Simulation summary

CdI2-type VTe₂, uniaxially strained by +0.5% along [0001] by PBEsol+DMFT → max. long-lived d moment (PM state) 0.948 Bohr magnetons, largest equal-time local magnetic moment of any d shell 2.123 Bohr magnetons, quasiparticle mass enhancement factor m*/mb 1.912